{"compound": "non-crystalline Al2O3 layer over a non-crystalline SiO2 underlayer", "system": "O atom (bonded to 2 Si at 1.61 to 1.62 Å with an angle of 150°; 2.3 Å from the defect's centre; 6.5 Å into the amorphous SiO2 from the other interface) at an O vacancy (charge +1; spin moment 1 μB; 5.9 Å into the amorphous SiO2 from the interface) in a stack", "method": "DFT-HSE06", "remark": "one small model of the interface", "ground-state O partial charge from intrinsic atomic orbitals [e]": -0.91}
{"compound": "theta-Al2O3", "space_group": "C2/m, no. 12", "system": "nitrogen–vacancy defect pair (N_O–Va_Al), charge +3, spin 1/2, on the Al site with 4 O at a mean 1.77 Å and the O site with 3 Al at a mean 1.83 Å, about Cs symmetry, nucleus: N with 3 O at 1.32 to 1.34 Å, part of the defect and with the most spin", "method": "DD-PBE0 on HSE06 geometries", "isotropic hyperfine parameter A_iso of ¹⁴N [MHz]": 128, "nitrogen-14 anisotropic hyperfine parameter (A∥ − a)/2 [MHz]": 33.3, "¹⁴N quadrupole coupling constant e²qQ/h [MHz]": -5.36, "Voronoi atomic spin population ρ [electrons]": 0.517}
{"compound": "low-cristobalite SiO2(101) (single-silanol coverage: 4.9 nm⁻²)", "system": "band of the C-H stretch of CH3 bonded to N (the higher in wavenumber of 2 such; one mode per cell) at the reacting site after the step Hf-O-H* + Zr(NMe2)4 → Hf-O-Zr(NMe2)3* + HNMe2 (earlier: HfCl4 binds at O-H and loses Cl as HCl, then H2O replaces the grafted group's Cl with OH, releasing HCl (three times)), 1.6 nm² surface cell", "method": "r²SCAN+rVV10", "remark": "such values missed their lab check in r2SCAN+rVV10; the product may have lower forms", "ν̃_harm [cm^-1]": 3013, "anharmonic frequency (Morse estimate) [cm^-1]": 2883, "harmonic frequency ω of the deuterated analog (D for H) [cm^-1]": 2221}
{"compound": "a W vacancy near the interface of amorphous HfO2 on monolayer WSe2", "system": "3.2 Å into the monolayer WSe2 from interface 1, at a site bonded to 6 Se", "method": "TASK", "remark": "one site in one model; a metastable level in HSE06; the carrier is trapped on other atoms nearby; not converged with the cell's size; a broken-symmetry spin state; the same calculation in HSE06 missed its lab check", "trap level E_t(-3/-4) measured from E_V of the WSe2 monolayer [eV]": 0.90}
{"compound": "In2O3 with an amorphous structure", "system": "In atom (bonded to 6 O; 2.74 Å from the defect) at two interstitial H from a split H2 (charge 0; as one H on metal and a hydroxyl; the metals nearest to either H are In at 1.7 Å, In at 2.7 Å, In at 2.8 Å, In at 2.9 Å and In at 3.2 Å)", "method": "DFT-r2SCAN", "remark": "such values missed their lab check, which had only other elements; a learned potential made the glass; includes a lasting rearrangement of the glass", "nuclear quadrupole interaction constant C_Q(¹¹⁵In) [MHz]": 239, "asymmetry parameter η of the electric field gradient tensor": 0.26}
{"compound": "amorphous oxide of In and Ga in the atomic ratio 3:1", "system": "O atom (bonded to 2 In and 2 Ga at 1.94 to 2.34 Å), defect-free, melt-quenched sample 7", "method": "DFT-r2SCAN", "remark": "such values missed their lab check; a learned potential made the glass", "nuclear quadrupole coupling constant C_Q of ¹⁷O [MHz]": 2.22, "asymmetry parameter η of the electric field gradient tensor": 0.47}
{"compound": "reaction [Ce(H2O)8]³⁺ + C7H3NO4²⁻ ⇌ [Ce(C7H3NO4)(H2O)6]⁺ + 2 H2O in aqueous solution", "system": "ligand, in any protonation state: dipicolinate", "method": "LC-ωPBE-D3(BJ)/SMD//B3LYP-D4 with no outer waters", "remark": "the same calculation in ωB97M-V/SMD missed its lab check; the method's mean absolute error on like measurements is 10.4 log units", "common logarithm of the equilibrium binding constant at 25 °C": 20.0}
{"compound": "CuAl2", "space_group": "I4/mcm", "system": "Ru-N pair (Ru on Cu's site and interstitial N), θ phase structure, 96-site supercell, 5.71 Å apart, sharing no host neighbours, N beside 4 Al", "method": "RPBE on rescaled r²SCAN geometries", "remark": "not checked against measurements; may not be converged with the k-mesh", "binding energy (positive for attraction) [eV]": 0.017}
{"compound": "gaseous ReBr3", "system": "name: rhenium tribromide", "method": "G0W0@ωB97X-D3(BJ)//ωB97X-D3(BJ)", "remark": "not checked against measurements", "E_B of occupied level 13 (numbered from the HOMO, degenerate levels grouped) [eV]": 12.4, "E_B of occupied level 14 (numbered from the HOMO, degenerate levels grouped) [eV]": 12.7, "E_B of occupied level 15 (numbered from the HOMO, degenerate levels grouped) [eV]": 12.9, "E_B of occupied level 16 (numbered from the HOMO, degenerate levels grouped) [eV]": 13.3, "E_B of occupied level 17 (numbered from the HOMO, degenerate levels grouped) [eV]": 13.6, "E_B of occupied level 18 (numbered from the HOMO, degenerate levels grouped) [eV]": 14.1}
{"compound": "β-phase Si3N4 (0001) surface functionalized with NH2 at 6.0 groups/nm² and NH at 6.0 groups/nm²", "system": "etch step (*N)2(*NH)Zr(NH2) + HF(g) + H2O(g) → (*N)2(*NH)ZrF + H2O(g) + NH3(g) (HF replacing NH2, with H2O as the proton's relay; Zr in place of the reacting Si atom; the site also has a dative bond to *NH), cell area 1.50 nm²", "method": "RPBE//r²SCAN+rVV10", "remark": "r2SCAN+rVV10 missed its lab check on barriers; a barrierless path may exist; a higher saddle may lie on the way; the saddle covers only a later part of the step; the saddle may be that of another motion", "kinetic barrier relative to an intermediate state [eV]": 0.10, "E_TS (relative to separated reactants) [eV]": -1.60, "overall activation barrier including desorption (largest uphill energy difference from any state to a later one) [eV]": 0.39}
{"compound": "gas-phase abstraction reaction of Br atoms with Sn(CH3)4 to give Sn(CH2)(CH3)3 and HBr", "method": "ωB97X-D3(BJ)", "Hirshfeld charge q(Sn) in the first product [e]": 0.51, "new Br–H bond length in the second product [Å]": 1.42, "Mayer bond order (MBO) of the newly formed Br–H bond in the second product": 0.99, "partial atomic charge of bromine in the second product (Hirshfeld method) [e]": -0.10}
{"compound": "amorphous oxide of Ga and Zn in the atomic ratio 1:5", "system": "O atom (of a hydroxyl; neighbours Zn at 1.99 Å (which has 4 O), Zn at 2.00 Å (5 O), Zn at 2.07 Å (5 O); H at 1.008 Å; 1.01 Å from the defect) at interstitial H (charge +1; as a hydroxyl; nearest metals Zn at 2.4 Å, Zn at 2.5 Å, Zn at 2.5 Å, Zn at 2.6 Å and Zn at 2.8 Å)", "method": "LAK on r²SCAN geometries", "remark": "such values missed their lab check; a learned potential made the glass; includes a lasting rearrangement of the glass", "nuclear quadrupole coupling constant C_Q of ¹⁷O [MHz]": -4.05, "asymmetry parameter η of the electric field gradient tensor": 0.28}
{"compound": "amorphous oxide with a metal composition of In:Ga:Zn = 1:2:1", "system": "mean spectrum of 64 random O atoms, free of defects, 1 eV spectral broadening, measured ZnO peak used as the energy calibration standard", "method": "LAK with a full core hole on r²SCAN geometries", "remark": "such values missed their lab check; a learned potential made the glass", "O K-edge absorption onset at a cross section of 0.25 Mb [eV]": 532.12, "centroid energy of the O K-edge absorption spectrum between 528 and 548 eV [eV]": 538.59, "E_peak of the O K-edge absorption (single peak) [eV]": 534.4}
{"compound": "bare TiN(100)", "system": "surface Ti atom (bonded to 5 N, and to F of the adsorbate; 0.1 Å below the adsorbate-free surface's top heavy atom; one of 4 alike) beside the adsorbed product of the step WF5* → WF4* + F* (earlier: WF6 dissociates at its bond to F), coverage 0.86 per nm²", "method": "r²SCAN ΔSCF on r²SCAN+rVV10 geometries", "remark": "its lab check passed, but had no case like this; the product may have lower forms", "Ti 2p3/2 CLS relative to the substrate component [eV]": -0.27, "initial-state contribution to the substrate-referenced titanium 2p3/2 binding-energy shift [eV]": 0.50, "final-state term of ΔE_B(Ti 2p3/2) relative to the substrate peak [eV]": -0.77}
{"compound": "aqueous reaction Sc(OH)2(H2O)-OSi(OH)3 + HF (Sc–O cleavage, Sc silicate cluster model)", "system": "microsolvated by 3 extra waters, 1 mol/L etchant, metal binds the entering ligand first", "method": "ωB97M-V/SMD//B3LYP-D4", "remark": "this method missed its lab check; the metal has fewer neighbors than in many solids, so may react far more easily than its film; the metal may hold too few waters; ωB97M-V's barriers on metals are below measured ones; forms with a further bridge, which can be much lower, were left out", "gas-phase electronic contribution to the activation free energy at 25 °C [kJ/mol]": 41.8, "continuum solvation contribution to the Gibbs energy of activation at 25 °C [kJ/mol]": 12.2, "zero-point component ΔE_ZPE of the Gibbs activation energy at 25 °C [kJ/mol]": -3.6, "thermal enthalpy correction to ΔG‡ (excluding ZPE) at 25 °C [kJ/mol]": -3.4, "entropic barrier −TΔS‡ at 25 °C [kJ/mol]": 7.5}
{"compound": "uncovered (0001) face of cobalt", "system": "surface Co atom (bonded to 9 Co, and to Br of the adsorbate; level with the adsorbate-free surface's top heavy atom; one of 6 alike) beside intact adsorbed HfBr4, coverage = 1.19/nm2", "method": "r²SCAN ΔSCF on r²SCAN+rVV10 geometries", "remark": "its lab check passed, but had no case like this; about the mean of a spin-split line", "Co 2p3/2 CLS relative to the substrate component [eV]": -0.17, "initial-state contribution to the substrate-referenced cobalt 2p3/2 binding-energy shift [eV]": -0.18, "final-state term of ΔE_B(Co 2p3/2) relative to the substrate peak [eV]": 0.01}
{"compound": "amorphous oxide with a metal composition of In:Ga:Zn = 1:3:2", "system": "Zn atom (bonded to 4 O; 3.84 Å from the defect) at an O vacancy holding one H (charge +1; as H on metal; the missing O was bonded to 2 Ga and 2 Zn; nearest metals Zn at 1.7 Å, Ga at 1.9 Å, Ga at 2.3 Å, Zn at 2.4 Å and Ga at 3.4 Å)", "method": "LAK on r²SCAN geometries", "remark": "such values missed their lab check; a learned potential made the glass", "zinc-67 quadrupolar coupling C_Q [MHz]": 24.7}
{"compound": "amorphous oxide of In and Ga in the atomic ratio 1:1", "system": "O atom (bonded to 1 In and 2 Ga; 3.82 Å from the defect) at an O vacancy (charge +2; the missing O was bonded to 1 In and 2 Ga; nearest metals Ga at 1.8 Å, In at 1.9 Å, Ga at 2.9 Å, Ga at 3.2 Å and In at 3.7 Å)", "method": "DFT-r2SCAN", "remark": "not checked against measurements; a learned potential made the glass; without the cell's charged background, about 0.2 eV higher per unit of positive charge; with the core hole its sign may differ", "initial-state O 1s core-level binding energy shift relative to the O average in the defect-free film [eV]": 0.09, "initial-state oxygen 1s core-electron binding energy minus that of the same atom without the defect [eV]": -0.21}
{"compound": "HfO4Zr", "space_group": "Pc, no. 7", "system": "tungsten–hydrogen defect pair (W_Hf–H_i), total magnetic moment 2 μB for q = +1 and 1 μB for q = 0, metastable configuration at q = +1", "method": "DD-r²SCAN", "remark": "a lower electronic state was found; one vibration describes it poorly; the host also self-traps holes; such values missed their lab check", "luminescence band width at 0 K for capture of a hole by the defect with charge 0 [eV]": 0.57}
{"compound": "amorphous oxide of In and Zn in the atomic ratio 1:2", "system": "O atom (of those within 4 Å) whose 1s level changes most at an O vacancy (charge +2)", "method": "LAK with a full core hole on r²SCAN geometries", "remark": "such values missed their lab check; a learned potential made the glass; some sites aren't minima in HSE06; some sites include a lasting rearrangement of the glass", "⟨ΔE_centroid⟩ (O K-edge XAS, same atom with defect minus without, mean over 31 sites) [eV]": -0.18, "change in centroid energy of an atom's O K-edge absorption on introducing the defect, lowest of 31 sites [eV]": -0.70, "ΔE_centroid (O K-edge XAS, same atom with defect minus without, max over 31 sites) [eV]": 0.15, "1σ scatter of the O K-edge XAS center-of-gravity shift over 31 sites [eV]": 0.21, "average shift in the center of gravity of the O K-edge absorption relative to the same atom without the defect (3 sites with 2 In and 1 Zn nearest neighbors) [eV]": 0.00, "average shift in the center of gravity of the O K-edge absorption relative to the same atom without the defect (8 sites with 2 In and 2 Zn nearest neighbors) [eV]": -0.16}
{"compound": "Si2Ti", "space_group": "Fddd, no. 70", "system": "freestanding 0.62-nm-thick (010)-oriented thin film, at 300 K with current in the [100] direction, ordered nitrogen adatoms on the upper surface at 4.9 per nm², 9 atomic planes, both surfaces ending in silicon and cut 0.72 Å above the nearest underlying titanium plane, axes a, b, c in order of increasing length", "method": "PBEsol on rescaled r²SCAN geometries", "remark": "not checked against measurements; partly reconstructed from the ideal cut", "width-normalized ballistic conductance [G₀/nm]": 2.60, "conductance per unit cross-section in the ballistic limit [×10¹⁵ S/m²]": 0.328, "ratio of ballistic conductance per cross-sectional area to that of the bulk": 0.488, "conductivity ratio σ/σ_bulk assuming equal, constant relaxation times": 0.215, "ballistic conductance normalized to the clean-film value in the same crystallographic direction": 0.652}
{"compound": "hexagonal La2O3", "space_group": "P-3m1, no. 164", "system": "nitrogen–silicon defect pair (N_O–Si_La), charge -2, at a 6-fold site of O, C1 but nearly Cs symmetry, local vibrational mode: the 2nd highest of 3, mainly a stretch of O-Si", "method": "DFT-r2SCAN", "kinetic energy distribution (KED) fraction for the more strongly contributing of 2 O atoms located 1.76 Å from the defect Si": 0.43, "mode kinetic energy fraction on the defect Si": 0.34, "fraction of the mode's kinetic energy on a nearby O atom": 0.04, "fraction of the mode's kinetic energy on an O atom 1.76 Å from the defect's Si (smaller fraction of 2 such atoms)": 0.04, "angle of the mode eigenvector to the crystallographic c axis at the defect's silicon atom [°]": 64}
{"compound": "amorphous oxide with a metal composition of In:Ga:Zn = 2:3:1", "system": "O atom (bonded to 3 Ga; 3.38 Å from the defect) at interstitial H (charge -1; as a hydroxyl; nearest metals Ga at 2.4 Å, Ga at 2.5 Å, In at 2.6 Å, Ga at 2.7 Å and In at 2.9 Å)", "method": "DFT-r2SCAN", "remark": "not checked against measurements; a learned potential made the glass; it may ionize in a larger cell; metals trap two of the electrons, and in HSE06 such forms are almost never as stable as charge +1; without the cell's charged background, about 0.2 eV higher per unit of positive charge; with the core hole its sign may differ", "initial-state O 1s core-level binding energy shift relative to the O average in the defect-free film [eV]": 0.87, "initial-state oxygen 1s core-electron binding energy minus that of the same atom without the defect [eV]": 0.12}
{"compound": "bare Cu(100)", "system": "ordered monolayer of the phosphonic acid C11H23O3P (R-PO(OH)2 → RPO3H* + ½ H2, R = undec-10-enyl), 5.26 molecules per nm², 2 per cell", "method": "BEEF-vdW on rev-vdW-DF2 geometries", "remark": "not checked against measurements", "work function of the bare surface [eV]": 4.73}
{"compound": "a single Pd adatom on bare TiC(100)", "method": "rev-vdW-DF2", "remark": "the same calculation in r2SCAN+rVV10 missed its lab check on metal adatoms", "adsorption energy relative to the free atom (negative = bound) [eV]": -3.300}
{"compound": "reaction of aqueous HF2⁻ and NH4⁺ with SiH2(SiH3)-H that breaks its Si-H bond (a cluster representing silicon)", "system": "microsolvated by 3 additional H2O, c(preassociated etchant) = 1 mol/L, associative path", "method": "r²SCAN-D4/SMD//B3LYP-D4", "remark": "this method missed its lab check", "Gibbs energy of activation at 25 °C taken as the largest increase from the reactants or any preceding minimum [kJ/mol]": 69.7, "common logarithm of the transition-state theory (TST) rate per bond per second with 1 molar pre-associated etchant at 25 °C": 0.6}
{"compound": "WSi2N4 homobilayer, layers parallel, sliding from AbBcBbA BcCaCcB into AbBcBbA CaAbAaC stacking", "system": "under -2% biaxial strain, stacking listed bottom to top, anions in uppercase", "method": "optB86b-vdW", "remark": "not checked against measurements", "lattice constant (fixed at the monolayer value under this strain) [Å]": 2.850, "change in the electrostatic potential step (top vacuum minus bottom vacuum) [mV]": -222.7, "2D ferroelectric polarization (half the magnitude of the out-of-plane dipole change per area on switching) [pC/m]": 0.986, "theoretical shear strength for interlayer slip [MPa]": 432, "2D elastic stiffness c11 (single layer) [N/m]": 629.1, "2D elastic stiffness c12 (single layer) [N/m]": 195.0}
{"compound": "rutile-structured TiO2 with Ti-site co-substitution of 3 V and 1 Li per 16-f.u. supercell", "system": "most stable configuration found, fully relaxed cell, P1 symmetry, parent rutile axes a ≤ b, monodomain response at 0 K and fixed strain", "method": "r²SCAN+rVV10 with PBEsol's Born charges and ε∞", "remark": "this method missed its lab check; functionals disagree on whether it's polar; the cell is polar, so this may be a frozen ferroelectric's response; undoped rutile TiO2 comes out much too soft", "directionally averaged static relative permittivity ε_r": 329, "static dielectric tensor component ε_aa": 389, "ε_b(0)": 416, "static dielectric constant along c": 182}
{"compound": "3C-GaP", "system": "platinum at the gallium position (Pt_Ga), total magnetization (μB): 2 for q = +1, 3 for q = 0", "method": "DFT-r2SCAN", "remark": "the spin is unsure; such barriers missed their lab check, and real ones can be far lower", "Marcus barrier for valence-band hole capture by the 0 charge state [eV]": 0.03}
{"compound": "C2SiTi3", "space_group": "P63/mmc, no. 194", "system": "sodium at the titanium position (Na_Ti), lowest-energy inequivalent site", "method": "PBEsol on r²SCAN geometries", "remark": "not checked against measurements", "solution energy of Na relative to bulk Na and bulk Ti [eV]": 4.95}
{"compound": "an extra Ga atom in amorphous Ta50N32O18", "system": "relaxed from the largest voids, mean over sites", "method": "PBEsol on r²SCAN geometries", "remark": "not checked against measurements; a learned potential made the glass", "incorporation energy with respect to bulk Ga [eV]": 0.60}
{"compound": "intermediate in the aqueous cleavage of the Si-N bond of Si(OPO(OH)2)(OH)2-NHSiH3 (a cluster model of nitride in phosphoric acid) by OH⁻ with N(CH3)4⁺", "system": "3 further explicit waters, etchant at 1 mol/L, its parts already together, associative path; at this point: adduct", "method": "ωB97M-V/SMD//B3LYP-D4", "Si(central)–N(leaving) Wiberg index": 0.39, "net atomic charge of the silicon centre from intrinsic atomic orbitals [e]": 1.83, "IAO charge on the leaving N [e]": -0.94}